Simulation summary

We ran hybrid DFT (HSE06) on the (Zn_{In}–N_{O}) defect complex in bixbyite indium sesquioxide in Ia3̄ (charge +2, spin 1, on the In site with 6 O at a mean 2.19 Å, about C1 symmetry, nucleus: In with 5 O at 2.09 to 2.18 Å, 2.68 Å from the atom with the most spin) (remark: the isotropic part lacks core polarization) and found that its ¹¹⁵In hyperfine A-tensor eigenvalue with the smallest absolute value is -10.8 MHz, its intermediate-magnitude principal value of the ¹¹⁵In hyperfine tensor is -24.1 MHz and its principal ¹¹⁵In hyperfine coupling constant of largest magnitude is -25.2 MHz.